Calculated properties

Crystal, Space group, System, Theory, Remark, Result, expt.
ReMoSe4, -, freestanding sheet, DFT (PBE), -, DOS near E_F (about ±0.2 eV) 0.476 states/eV per atom, -
L21 MnPt2Al, -, using the MnAu2Al cell parameters, DFT (PBE), -, DOS near E_F (about ±0.2 eV) 0.482 states/eV per atom; mean magnitude of the group velocity on the Fermi surface 7.048 10⁵ m/s; spin polarization P close to the Fermi level -15.36 %; largest atomic spin magnetic moment 3.879 μ_B, -
GaAlSb2, "Pmn21, No. 31", -, r2SCAN+D4, -, "directional harmonic mean hole mass ⟨1/m_h*⟩⁻¹ 0.141 m_e; G_VRH 33.88 GPa; Young's modulus (Voigt–Reuss–Hill average) 84.68 GPa; Voigt-Reuss-Hill Poisson ratio ν_VRH 0.250; hardness (Vickers, empirical estimate) 5.116 GPa", "Al0.5Ga0.5Sb (alloy, F-43m): Knoop hardness = 335 kgf/mm² (polycrystal)"
MnCoNi6, "P4/mmm, No. 123", -, MEAM (force field), without LO-TO splitting, ω_max(Γ) 317 cm-1, -